{"formula": "LuYAl2O6", "sg": "R32", "xc": "MACE-MPA-0 (machine-learned potential)", "lowest optical phonon at the zone centre (negative if imaginary) [cm⁻¹]": -48.25}
{"formula": "Ga3P2As", "sg": "P3m1", "xc": "SevenNet-l3i5 (machine-learned potential)", "lowest optical phonon at the zone centre (negative if imaginary) [cm⁻¹]": 63.60}
{"formula": "KScMo2O8", "sg": "P-3m1", "case": "at 1.5 GPa", "xc": "PBEsol", "lowest optical phonon at the zone centre (negative if imaginary) [cm⁻¹]": 19.15, "mean electronic relative permittivity": 3.434, "long-wavelength refractive index (mean over directions)": 1.853, "birefringence (extraordinary less ordinary index)": -0.088}
{"formula": "Sc2H3P3O9", "sg": "P63/m", "case": "+3.6% biaxial strain in the (0001) plane", "xc": "PBE", "lowest optical phonon at the zone centre (negative if imaginary) [cm⁻¹]": 78.99}
{"formula": "AlBNAs", "sg": "R3m", "xc": "RPBE", "lowest optical phonon at the zone centre (negative if imaginary) [cm⁻¹]": 156.8}
{"formula": "C11b NbSi2", "xc": "PBEsol", "lowest optical phonon at the zone centre (negative if imaginary) [cm⁻¹]": 268.6}
{"formula": "TaFe2", "sg": "Fd-3m", "xc": "MACE-MPA-0 (machine-learned potential)", "lowest optical phonon at the zone centre (negative if imaginary) [cm⁻¹]": 128.9}
{"formula": "wurtzite GaP", "case": "-1% uniaxial strain along [11-20]", "xc": "PBEsol", "lowest optical phonon at the zone centre (negative if imaginary) [cm⁻¹]": 73.20, "mean electronic relative permittivity": 10.34, "long-wavelength refractive index (mean over directions)": 3.216, "expt.": "unstrained GaP (F-43m): refractive index = 3.31; unstrained GaP (cubic, F-43m): electronic permittivity = 9.1"}
{"formula": "Sn2GeSi", "sg": "P-4m2", "case": "-1.5% biaxial strain in the (001) plane", "xc": "r2SCAN+rVV10", "lowest optical phonon at the zone centre (negative if imaginary) [cm⁻¹]": 58.86}
{"formula": "Ba2SbNbSe6", "sg": "P-3m1", "xc": "PET-MAD-S 1.6 (machine-learned potential)", "lowest optical phonon at the zone centre (negative if imaginary) [cm⁻¹]": -70.43}
{"formula": "MoSSe", "case": "sheet", "xc": "revPBE", "lowest optical phonon at the zone centre (negative if imaginary) [cm⁻¹]": 118.3}
{"formula": "AlBN2", "sg": "P3m1", "case": "at 8 GPa", "xc": "PBEsol", "lowest optical phonon at the zone centre (negative if imaginary) [cm⁻¹]": 300.2, "mean electronic relative permittivity": 4.903}